CsGeO6Cl (space group P312), +0.8% uniaxial strain along [11-20]
functional: mBEEF
computed smallest direct gap: 2.997 eV

BaSrTl4S4 (space group P2/m)
functional: HSE06
computed smallest direct gap: 2.093 eV
hole mass (harmonic mean over directions): 0.348 m_e

Pb2SnSiAs4 (space group I-4)
functional: MS0
remark: doubtful: the gap is so narrow that the bands may be crossed or inverted
computed smallest direct gap: 0.393 eV

C6Cl6 (space group P21/c)
functional: HSE06+D3
computed smallest direct gap: 4.646 eV

cesium copper fluoride CsCuF6 (space group R-3)
functional: TASK
remark: doubtful: the cell may not be fully relaxed
computed smallest direct gap: 1.201 eV

lead ruthenium oxide PbRuO3 (space group P21/m), at a pressure of 2 GPa
functional: r2SCAN+D3(BJ)
computed smallest direct gap: 0.520 eV

HP1-silicon(IV) sulfide
functional: HSE06+D3
computed smallest direct gap: 4.534 eV
hole mass (harmonic mean over directions): 1.569 m_e

SnPb5S2Se4 (space group C2/m)
functional: HSE06
computed smallest direct gap: 0.518 eV